DFT results

With LDA on r2SCAN+rVV10 geometries, we obtain for a free-standing (001) slab of monoclinic (P21/c) Hf0.5Zr0.5O2 with 6 cation layers (Hf and Zr on alternating planes, 2×1 lateral cell, bare faces, 1 Be_Hf + 1 V_O in each 53 Å² cell, dopants in the outermost cation plane of the face that had the lower vacuum level prior to doping) (remark: not checked against measurements) a dopant solution energy per Be atom, wurtzite BeO consumed and monoclinic HfO2 released of 0.450 eV per Be and a vacuum-level step of the doped film minus that of the undoped film (each as the originally higher-level face minus the other) of 0.22 eV.

With PBEsol on r2SCAN+rVV10 geometries, we obtain for a free-standing (10-10) film of 6 cation layers cut from wurtzite (P63mc) ZnO (2×1 cell, bare, doped with 1 Be for Zn per 34 Å² cell, dopants in the middle layers) (remark: not checked against measurements) a solution energy (taking up wurtzite BeO and giving off wurtzite ZnO) of 0.456 eV per Be and a magnitude of the dopant-induced change in the vacuum potential step across the slab of 0.06 eV.